Computed values

Calculations on GeS$_{2}$ (germanium disulphide) (P4$_{2}$/nmc) (+3% uniaxial strain along [001]) with DFT (LDA) yield a calculated E$_{g}$ (direct) of 1.283 eV.
Calculations on Ga2AsSb (P3m1) with HISS yield a calculated E$_{g}$ (direct) of 0.315 eV. Measurements on GaAs0.5Sb0.5 (alloy, F-43m) find a band gap of 0.81 eV.
Calculations on calcium magnesium tin oxide (CaMgSn$_{2}$O$_{6}$) (Pmn2$_{1}$) with DFT-r2SCAN (remark: doubtful) yield a hole effective mass m$_{h}$* harmonically averaged over directions of 4.272 mₑ.
Calculations on SnMgO2 (P21/m) with DFT-PBEsol yield a heat of formation of -1.89 eV/atom.
With DFT-r2SCAN, we obtain for gallium antimonide (Ga$_{3}$Sb$_{2}$) (R$\bar{3}$m) a density of electronic states g(E) within roughly 0.2 eV on either side of the Fermi level of 0.437 states/eV per atom.
With DFT-PBEsol, we obtain for WAu4 (I4/m) (-2% uniaxial strain along [100]) a strain energy E$_{s}$ of 1.467 meV/atom and an applied uniaxial stress (σ > 0 for tension) of -1.372 GPa.
With DFT (LDA), we obtain for Ga2STe2 (C2/m) an effective mass of electrons of 0.28 mₑ.
Calculations on TiCrP (P-62m) (+2.4% biaxial strain in the (0001) plane, other dimensions held) with LAK yield a density of electronic states g(E) within roughly 0.2 eV on either side of the Fermi level of 0.514 states/eV per atom.
With DFT (LDA), we obtain for LiNCO (R3m) an effective mass of electrons of 0.68 mₑ.
Calculations on ZrSe$_{2}$ (zirconium(IV) selenide) (R$\bar{3}$m) (on the lattice of TiSe2) with MS-PBEl yield a density of electronic states g(E) within roughly 0.2 eV on either side of the Fermi level of 0.174 states/eV per atom and an average band velocity magnitude at E$_{F}$ of 5.167 10⁵ m/s.
With DFT-PBEsol, we obtain for ZnKN$_{3}$O$_{6}$ (R3) (on the lattice of KCdN3O6) (remark: doubtful: a control may not isolate what it is meant to, or may not be quite as described) a bulk modulus B of 15 GPa.
Calculations on ScSF (P4/nmm) with B3PW91 yield an atomic volume of 13.8 Å3/atom.
Calculations on hexachlorobenzene (perchlorobenzene) with SCAN+rVV10 yield a calculated energy band gap of 3.71 eV.
Calculations on Nb$_{3}$Mo$_{13}$ intermetallic (Amm2) (at 10 GPa) with HISS yield a density of electronic states g(E) within roughly 0.4 eV on either side of the Fermi level of 0.398 states/eV per atom.
Calculations on SbNO (I2$_{1}$2$_{1}$2$_{1}$) (-1.5% uniaxial strain along [001]) with DFT-HSE06 yield an a-axis lattice constant of 5.388 angstrom, a unit cell dimension b of 5.856 angstrom, a cell parameter along the c axis of 7.782 angstrom, a mass per unit volume of 4.105 g/cc, an avg. NN distance r$_{NN}$ of 1.919 angstrom and a minimum first-shell distance around N of 1.917 angstrom.
With PBEsol0, we obtain for HfGe$_{3}$O$_{8}$ (P$\bar{1}$) (P-1 order with 46% unlike pairs) (remark: doubtful: it includes the strain energy of another functional's geometry) an energy difference ΔE with respect to the P2 ordered configuration of -0.768 meV/atom.
With PET-OMat-S (machine-learned potential), we obtain for V$_{4}$CrMo intermetallic (Cmmm) a bulk modulus B of 194 GPa.
With DFT-PBEsol, we obtain for Ag$_{2}$GeSSe$_{2}$ (Cmc2$_{1}$) (+1.2% biaxial strain in the (001) plane) a strain energy E$_{s}$ of 1.714 meV/atom, a mean biaxial stress (tension positive) of 1.005 GPa and a density of electronic states g(E) within roughly 0.4 eV on either side of the Fermi level of 0.129 states/eV per atom.
Calculations on vanadium manganese silicide (VMn$_{2}$Si) (P4/mmm) (+3% biaxial strain in the (001) plane, other dimensions held) with DFT-PBEsol yield a m$_{L}$ (most magnetic element) of 0.013 Bohr magnetons, a strain energy E$_{s}$ of 33.87 meV/atom and a mean biaxial stress (tension positive) of 15.65 GPa.
With DFT-r2SCAN, we obtain for magnesium vanadium oxide (MgV$_{2}$O$_{4}$) (Cmcm) (spins ferromagnetic) a calculated energy band gap of 0.00 eV.
With DFT-r2SCAN, we obtain for C$_{3}$H$_{12}$AlN (R3m) (+1.2% biaxial strain in the (11-20) plane) (remark: doubtful) a hole effective mass m$_{h}$* harmonically averaged over directions of 3.518 mₑ.
Calculations on Pb2Ag2Bi2Se3S3 (Pm) with DFT-HSE06 yield a calculated energy band gap of 1.53 eV.
With rVV10, we obtain for C$_{12}$H$_{9}$NOS$_{2}$ (P2$_{1}$/c) (at 1 GPa) (remark: doubtful: the cell isn't fully relaxed) an effective mass of electrons of 3.38 mₑ.
With rev-vdW-DF2, we obtain for Ta$_{2}$NbW$_{5}$ intermetallic (Cmmm) (remark: doubtful: it includes the strain energy of another functional's geometry) an energy difference ΔE with respect to the I4/mmm ordered configuration of 5.750 meV/atom.